rev-vdW-DF2 gives a single Ir adatom on Ir(111) with O preadsorbed at 3.9 × 10¹⁴ atoms/cm² (1.03 nm² cell) (remark: this method missed its lab check on clean surfaces) an E_f vs. bulk Ir of 1.30 eV and a ΔE_ads relative to the clean surface (positive = weaker adsorption) of -0.53 eV.

r2SCAN+rVV10 predicts that a neutral Si atom on Ga's site in clean (10-10) surface of GaN strained in-plane by −3.0% (1.24 nm² cell) (remark: the reference has a trapped carrier, so it depends on that one's depth) has a Bader charge of the Si atom (in the top atomic layer) of 2.36 e, a Bader charge of the Si atom (in the second atomic layer) of 3.18 e, a Bader charge of the Si atom (in the third atomic layer) of 3.17 e and a Bader charge of the Si atom (in the fourth atomic layer) of 3.16 e.

rev-vdW-DF2 predicts that In substituting for one W atom at a depth of 3.1 Å in Si-terminated tetragonal WSi2(112) (remark: metastable, as a structure with a displaced host atom lies lower) has a height of In relative to the top atomic plane of the clean surface of -2.77 Å, an off-centre displacement of the indium atom of 0.38 Å, an In–Si nearest-neighbour distance of 2.73 Å, an In–W nearest-neighbour distance of 2.99 Å, a net Bader charge of In of 0.43 e and a maximum displacement of the host atoms of 1.07 Å.

rev-vdW-DF2//r2SCAN+rVV10 predicts that Mo(CO)6 adsorbed on a full inhibitor layer of acetic acid (bound by AcOH + OH* → C2H3O2* + H2O; 5.4 per nm²), less one molecule per cell, on amorphous Al2O3 with 7.2 OH/nm² (1.11 nm² cell) (remark: not checked against measurements; one patch of a glass that a learned potential made; the reference layer relaxed to a lower form; the slab has a lower form) has an energy of molecular adsorption, with negative values meaning bound of -0.56 eV.

HSE predicts that a substitutional Sn impurity at the Si site in quartz (silica) [No. 154] (charge -1, spin 1/2, about C1 symmetry, nucleus: O with 2 Si at 1.61 to 1.62 Å, 3.33 Å from the atom with the most spin) (remark: a lower, rearranged state exists) has an oxygen-17 hyperfine interaction tensor eigenvalue closest to zero of -18.2 MHz, an intermediate-magnitude principal value of the ¹⁷O hyperfine tensor of -18.2 MHz, a largest-magnitude principal value of the ¹⁷O hyperfine tensor of -23.7 MHz and a core-polarisation term of the isotropic ¹⁷O HFCC of 0.97 MHz.

r2SCAN with semicore states predicts that an In atom (bonded to 5 O at 2.07 to 2.24 Å) in amorphous InGaZnO4 (defect-free, quenched sample 3) (remark: such values missed their lab check, which had only other elements; a learned potential made the glass) has a C_Q(¹¹⁵In) of 304 MHz.

r2SCAN+rVV10//rev-vdW-DF2 gives SiH3SiH2 adsorbed on Si-terminated CoSi2(111) precovered with 16.1 Si per nm² (1.12 nm² cell) (remark: the same calculation in rev-vdW-DF2 missed its lab check on clean surfaces) a formation energy referenced to gas-phase SiH4 and H2 of -0.87 eV.

transition-state theory on rev-vdW-DF2//r2SCAN+rVV10 gives the reaction [S]* + HfCl4 → Cl* + [S]HfCl3* at a full inhibitor layer of benzenethiol (bound by PhSH → C6H5* + S* + ½ H2; 1.9 per nm²) on clean (0001) facet of Ru (1.57 nm² cell, gas at 10 Pa) (remark: not checked against measurements; an unconfirmed saddle; the product can fall back, so it assumes a further step that takes 1 s; the separated products may be too high; with estimated vibrations) a log10 of the net rate per site in s⁻¹ at 150 °C, ignoring competing reactions of -13.8, a log10 of the net rate per site in s⁻¹ at 250 °C, ignoring competing reactions of -13.7 and a log10 of the net rate per site in s⁻¹ at 350 °C, ignoring competing reactions of -13.6.

r2SCAN-D4//PBE0-D3(BJ) gives the gas-phase reaction Rh(acnac)3 + H2 → RhH(acnac)2 + Hacnac (acnac: 4-methylamino-3-penten-2-onato) (remark: not checked against measurements; oxidative addition wasn't searched) a HTS − ΣH(separated reactants) at 298 K, one step of 178.0 kJ mol⁻¹.

optB88-vdW//rev-vdW-DF2 predicts that I abstraction from adsorbed cyclo[C(CH2CH3)(SiI2)CHCHCHCH] giving adsorbed cyclo[C(CH2CH3)(SiI)CHCHCHCH] and adsorbed I on Ni-terminated δ-Ni2Si(100) (b < a < c setting) (remark: not checked against measurements) has an energy of reaction with all species adsorbed separately of -0.45 eV.

r2SCAN+rVV10//rev-vdW-DF2 gives the surface reaction Al(N(CH3)3)(ads) → Al(ads) + N(CH3)3(ads) on RuAl(100) with Al termination (remark: this method puts whole depositions too far uphill) an energy of reaction with all species adsorbed separately of -0.50 eV.

r2SCAN+rVV10 predicts that the reaction Zn (adatom) + Ga (top layer) → Zn (top layer) + Ga (adatom) (an adatom's exchange into the top layer) on bare GaAs(110) surface (1.35 nm² cell) has a lower bound on the imaginary frequency of the transition state of 41 cm⁻¹.

HSE gives wurtzite GaN co-doped with Zn (16.7% of cation sites) and Sn (16.7% of cation sites) (stress-free, one quasi-random Ga32Zn8Sn8N48 cell) (remark: not checked against measurements) an ε⊥^S (static, E ⊥ c) of 10.30 and a static dielectric constant along c at fixed strain of 11.49.

r2SCAN-D4//ωB97X-D3(BJ) predicts that the electron-induced dipolar dissociation of gaseous AlHBr2 into Br⁻ and AlHBr⁺ (remark: not checked against measurements) has a 0 K thermochemical threshold energy of 8.40 eV.

r2SCAN + Landauer transport predicts that C_i at the asymmetric 104° (2 -3 5)/(-1 0 -1) GB in NiSi (MnP type) (site ranked 133 of 147 from the most stable by a learned potential, 0.79 solute atoms per nm²) (remark: this method missed its lab check on pure metals' clean boundaries; may depend on the cell's size; may not be converged) has a solute-induced increase in specific grain boundary resistance of 0.26 fΩ m², an ASR (area-specific resistance) of 2.20 fΩ m², an average reflection probability R for electrons incident from the (2 -3 5) grain of 55.2 %, an average reflection probability R for electrons incident from the (-1 0 -1) grain of 58.5 % and a ballistic Landauer conductance per unit area of 0.2587 ×10¹⁵ S/m².

PW6B95-D3(BJ)//ωB97X-D3(BJ) predicts that an intermediate species in the vapor-phase oxidative addition RuCl2(CO)2 + H2 → RuH2Cl2(CO)2 (singlet, with both the old and the new bonds) (remark: not checked against measurements) has a relative enthalpy at 298 K (vs. separated reactants) of -25.3 kJ mol⁻¹.

r2SCAN+rVV10 gives rutile TiO2 with 1 Al for Ti and 1 P for Ti in 8 formula units (lowest arrangement found, stress-free, space group P1) (remark: not checked against measurements) a maximum atomic displacement of O relative to its ideal position of 0.48 Å.

DD-PBE0 + transition-state theory with r2SCAN prefactors gives oxygen vacancy (V_O) in amorphous indium gallium zinc oxide with In:Ga:Zn = 1:4:1 (mean over sites) (remark: a learned potential made the glass; not checked against measurements) a base-10 logarithm of the transition-state-theory rate (per second) for the lowest-barrier vacancy hop, q = +2, 100 °C of 2.9, a base-10 logarithm of the transition-state-theory rate (per second) for the lowest-barrier vacancy hop, q = +2, 250 °C of 5.9 and a base-10 logarithm of the transition-state-theory rate (per second) for the lowest-barrier vacancy hop, q = +2, 400 °C of 7.6.

HSE gives a regular Si-Si bond near the SiO2/Si0.5Ge0.5(001) interface with Si0.5Ge0.5 strained to Si (1.4 Å into the Si0.5Ge0.5 from interface 1, at a site bonded to 1 Ge + 1 O + 2 Si) (remark: one site in one model) a net spin moment, q = -1 of 1 μB, a closest Si–Si distance across the vacancy at charge -1 of 2.28 Å and a maximum Hirshfeld spin moment on a single atom (Ge), charge state -1 of 0.16 μB.

HSE gives interstitial Li in monoclinic HfO2 [P21/c] (remark: a lower state may be missing; the carriers may be the host's own; this method missed its lab check on levels) a luminescence band width at 300 K for capture of a hole by the defect with charge 0 of 0.62 eV.

ωB97M-V//ωB97X-D3(BJ) predicts that the reaction MoCl(CO)3⁺(g) → Mo(CO)3⁺(g) + Cl(g) (remark: not checked against measurements) has a dissociation energy at 0 K of 3.35 eV.

HSE gives C on O's site in MgO [Fm-3m] (charge +2, spin 1, about C2v symmetry) (remark: this charge is never the stable one) a net unpaired spin on all carbon atoms combined of 1.33 electrons, a net unpaired spin on all magnesium atoms combined of 0.23 electrons and a net unpaired spin on all oxygen atoms combined of 0.45 electrons.

r2SCAN with semicore states gives a Zn atom (bonded to 5 O at 2.02 to 2.37 Å) in In-Ga-Zn oxide (amorphous, 2:1:1 metal atomic ratio) (defect-free, quenched sample 6) (remark: such values missed their lab check; a learned potential made the glass) a nuclear quadrupole coupling constant C_Q of ⁶⁷Zn of -11.6 MHz.

r²SCAN gives an O atom (bonded to 1 In, 1 Ga and 1 Zn; 3.25 Å from the defect) at an O vacancy (charge +2; the missing O was bonded to 1 In, 1 Ga and 2 Zn; nearest metals Zn at 2.4 Å, In at 2.5 Å, Zn at 2.7 Å, Zn at 2.9 Å and Ga at 3.0 Å) in In-Ga-Zn oxide (amorphous, 1:1:2 metal atomic ratio) (remark: such values missed their lab check; a learned potential made the glass; includes a lasting rearrangement of the glass) a C_Q(¹⁷O) of 4.30 MHz and a quadrupolar asymmetry parameter ηQ of 0.34.